Calculated properties

## α-cristobalite SiO2(101) with a single-silanol density of 4.9 nm⁻², band of the O-H stretch of OH bonded to Hf (the 2nd highest in wavenumber of 3 such; one mode per cell) at the reacting site before the step Hf-O-H* + GaMe3 → Hf-O-GaMe2* + CH4 (earlier: HfCl4 binds at O-H and loses Cl as HCl, then H2O replaces the grafted group's Cl with OH, releasing HCl (three times)), in-plane cell area of 1.6 nm²
r2SCAN+rVV10 results
remark: not checked against measurements
infrared intensity (per cell, field normal to the surface): 0.3 km/mol

## hydroxylated m-HfO2(001) with 7.6 bridging OH/nm², band of the O-H stretch of hydrogen-bonded OH bonded to two Hf (the lower in wavenumber of 2 such; one mode per cell) at the reacting site after the step O-H* + MoO2Cl2 → O-MoO2Cl* + HCl, in-plane cell area of 1.1 nm²
r2SCAN+rVV10 results
remark: not checked against measurements; the product may have lower forms
infrared intensity (per cell, field normal to the surface): 2.7 km/mol

## bare Mo(110) surface, band of the wag of CH2 bonded to C and Ru (the higher in wavenumber of 2 such; one mode per cell) at the reacting site after the step Ru(dmbd)(CO)3 → Ru(dmbd)(CO)2* + CO* (dmbd = 2,3-dimethylbutadiene), in-plane cell area of 1.1 nm²
r2SCAN+rVV10 results
remark: not checked against measurements; the product may have lower forms
infrared intensity (per cell, field normal to the surface): 0.2 km/mol

## β-Si3N4(0001) with NH2 and NH coverages of 6.0 and 6.0 nm⁻², band of the rock of NH2 bonded to Hf and Si (mixed with the Si-N stretch of NH2 bonded to Hf and Si; one mode per cell) at the reacting site before the step N-HfCl(NH2)2* + NH3 → N-Hf(NH2)3* + HCl (earlier: HfCl4 binds at N-H and loses Cl as HCl, then NH3 replaces the grafted group's Cl with NH2, releasing HCl (twice)), in-plane cell area of 1.5 nm²
PBEsol results
remark: not checked against measurements; less sure, as it couples to atoms that were held
infrared intensity (per cell, field normal to the surface): 7.8 km/mol